Calculated properties

* the gas-phase dissociative electron attachment e⁻ + NbO2 → NbO⁻ + O: r2SCAN-D4//ωB97X-D3(BJ) (remark: not checked against measurements) E_th (thermochemical, 0 K) 5.77 eV